Simulation summary

rev-vdW-DF2 predicts that an ordered monolayer of the phosphonic acid C10H6F17O3P (R-PO(OH)2 → RPO3H* + ½ H2, R = 1H,1H,2H,2H-perfluorodecyl) on pristine Al(111) (remark: this kind of calculation missed its lab check) has a grafting density giving the lowest per-molecule energy (of 2.42, 2.9 and 3.63) of 2.90 molecules/nm². r²SCAN predicts that an In atom (bonded to 5 O; 3.50 Å from the defect) at interstitial H (charge -1; as H on metal; nearest metals Ga at 1.9 Å, In at 1.9 Å, Ga at 3.0 Å, Ga at 3.2 Å and Ga at 3.3 Å) in amorphous oxide with a metal composition of In:Ga:Zn = 2:3:1 (remark: not checked against measurements; a learned potential made the glass; usually not the lowest form at this charge; without the cell's charged background, about 0.2 eV higher per unit of positive charge; with the core hole its sign may differ) has an initial-state contribution to the In 1s binding energy shift from the average over In atoms in the defect-free film of -0.41 eV and an initial-state In 1s core-level binding energy shift relative to the same atom in the defect-free structure of -0.11 eV. DD-RSH-CAM gives strontium on the hafnium site in HfSiO4 in I41/amd a shortest Sr–O bond length, q = 0 of 2.25 Å, a strontium displacement from the lattice site in the 0 charge state of 0.20 Å, a shortest Sr–O bond length, q = -1 of 2.26 Å, a strontium displacement from the lattice site in the -1 charge state of 0.09 Å, a shortest Sr–O bond length, q = -2 of 2.31 Å and a strontium displacement from the lattice site in the -2 charge state of 0.00 Å. RPBE//r²SCAN+rVV10 gives the reaction O-H* + WF6 → O-WF5* + HF (first ligand exchange) on wurtzite ZnO(10-10), hydroxylated with 3.0 nm⁻² terminal OH, 3.0 nm⁻² bridging OH and 3.0 nm⁻² H2O (1.34 nm² cell) (remark: r2SCAN+rVV10 missed its lab check on barriers; other bonds change too) an activation energy from the adsorbed state of 0.71 eV, a transition-state energy relative to the separated reactants of 0.47 eV, a reverse reaction barrier relative to the adsorbed product state of 0.58 eV and an E_a,overall incl. desorption (largest energy increase from any state to a later one) of 0.71 eV. r²SCAN predicts that magnesium on the tin site in tetragonal rutile SnO2 (net spin 2 μB at charge 0 and 1 μB at charge -1) (remark: the spin is unsure; a lower electronic state was found; depends on the cell's size; such values missed their lab check) has an emission bandwidth at 0 K for electron capture by a center of charge 0 of 0.36 eV. r²SCAN on rescaled RPBE geometries gives the bound vacancy–boron pair in Ni in Fm-3m (ferromagnetic, B next to 8 Ni, including the vacancy's formation, B taken from B2H6 with release of H2) (remark: not checked against measurements; this functional tends to overestimate metals' moments) a heat of solution without zero-point correction of 1.10 eV and an energy of solution E_sol corrected for zero-point vibrations using RPBE frequencies of 0.70 eV. HSE gives a defect pair of gallium on the hafnium site and tungsten on the hafnium site in HfZrO4 in Pc (polar orthorhombic phase, Hf and Zr in alternate (001) planes, charge -2, spin 3/2, about C1 symmetry, nucleus: W with 6 O at 2.05 to 2.20 Å, part of the defect and with the most spin) a ∫(ρ↑ − ρ↓) dV over the atom's Voronoi cell of 2.211 electrons, a s-orbital spin population in the atom's PAW sphere of 0.121 electrons, a PAW-sphere p spin population of the atom of 0.006 electrons, a N_d↑ − N_d↓ in the atom's PAW sphere of 2.041 electrons and a f component of the site's PAW-sphere spin magnetisation of 0.002 electrons. RPBE ΔSCF on r²SCAN+rVV10 geometries predicts that an I atom (in HfI3; bonded to Hf) of reacted HfI4 (split into HfI3 (on Co and Si) and I (on Co and Si)) on clean CoSi2(111) with the surface stacking sequence Si/Co/Si (coverage 0.91 per nm²) (remark: not checked against measurements; other products may be lower) has a ΔBE(I 3d5/2) vs. I bonded to Hf in HfI4(g) (adsorbate-free surface work function Φ added) of -2.17 eV. HSE gives a defect pair of iron on the gallium site and the beryllium interstitial in alpha-GaN (charge +2, spin 5/2, about Cs symmetry, nucleus: Fe with 4 N at 1.95 to 2.10 Å, part of the defect and with the most spin) (remark: transition-metal guests' couplings missed their lab check; the orbital term is left out, and may be large) a smallest-magnitude eigenvalue of the iron-57 hyperfine A-tensor of -14.6 MHz, a principal value of A(⁵⁷Fe) with the middle absolute value of -14.7 MHz, a largest-magnitude principal value of the ⁵⁷Fe hyperfine tensor of -15.1 MHz and a core-polarization contribution to the ⁵⁷Fe isotropic hyperfine coupling constant of -27.5 MHz. r²SCAN+rVV10 predicts that the reaction Ga-O-H* + ZnEt2 → Ga-O-ZnEt* + C2H6 (next cycle's ligand exchange; following O-H* + GaMe3 → O-GaMe2* + CH4 and then O-GaMe2* + H2O → O-GaMe(OH)* + CH4 and then O-GaMe(OH)* + H2O → O-Ga(OH)2* + CH4; the grafted Ga is bonded to one O and one OH of the surface) on α-cristobalite SiO2(101) at a hydroxyl coverage of 4.9 nm⁻² (one OH per silanol Si) (1.63 nm² cell) (remark: the starting surface has a lower form) has a ΔZPE (adsorbed reactants → transition state) of -0.12 eV, a ZPE(TS) − ZPE(separated reactants) of -0.07 eV, a zero-point correction to the adsorption energy of the unreacted molecule of 0.05 eV and a ZPE contribution to ΔE_rxn (separated products relative to separated reactants) of 0.05 eV. RPBE on r²SCAN+rVV10 geometries gives the TiN/o-ZrO2/TiN stack in short circuit ((001)-oriented Pca2_1 film, Ti-terminated (111) electrodes) (8 cation planes thick, rock-salt TiN strained to fit the film, abrupt single-domain model, polarization counted from cubic fluorite, with 1 O removed for each outermost cation at its top interface) (remark: not checked against measurements; a band edge is near the Fermi level in r2SCAN+rVV10, so carriers may spill into the film; electrons in the film probably pin an interface's barrier) an interface-averaged electron Schottky barrier in the up-polarized state minus that in the down-polarized state of -0.17 eV. r²SCAN+rVV10 gives the ligand transfer F* + HCl → Cl* + HF, which hands Cl to a top La atom (originally bonded to 9 F) on LaF3(0001) (1.33 nm² cell) (remark: this method missed its lab check on barriers; a more strongly bound state lies off this path) an E_a,overall (largest rise from any state to a later one, incl. desorption) of 0.55 eV. B2GP-PLYP-D3(BJ)//ωB97X-D3(BJ) gives the gas-phase dissociative ionization e⁻ + MnCp(CO)(PH3) → MnCp(PH3) + CO⁺ + 2 e⁻ (remark: not checked against measurements; a ground state's spin is unsure; spin-contaminated) a thermochemical threshold E_th(0 K) of 15.41 eV. BEEF-vdW on rev-vdW-DF2 geometries gives an ordered monolayer of the thiol C11H24OS (R-SH → RS* + ½ H2, R = 11-hydroxyundecyl) on pristine Ta(110) (4.35 molecules per nm², 1 per cell) (remark: not checked against measurements) a reaction energy per molecule relative to the uncoated surface and gas-phase molecules (negative = favorable) of -3.29 eV and a Φ_bare of 5.01 eV. one-shot HSE06 on r²SCAN+rVV10 orbitals and geometries gives an m-ZrO2 (001) slab in vacuum (P21/c, 6 cation layers) (2×1 cell, bare, doped with 1 Ge for Zr per 54 Å² cell, dopants in the second cation layer) (remark: not checked against measurements; the k-mesh can miss a band edge) an ionization energy of the surface near the dopants of 8.85 eV, an ionization energy at the surface far from the dopants of 8.71 eV, an electron affinity χ on the dopant side of 3.55 eV, a surface electron affinity on the side of the slab furthest from the dopant atoms of 3.41 eV and a calculated electronic band gap (counting any surface states) of 5.3 eV. optB86b-vdW on r²SCAN geometries gives Cr migration by the vacancy mechanism in MoP in P-6m2 (on Mo's site, paired with a vacancy of Mo) (remark: not checked against measurements; activation energies built on it missed their lab check) an activation energy for migration within the (001) plane of 3.93 eV, an upper bound on the migration barrier for three-dimensional diffusion of 5.40 eV and a highest saddle-point energy for solute jumps, relative to the most stable solute–vacancy pair of 2.53 eV.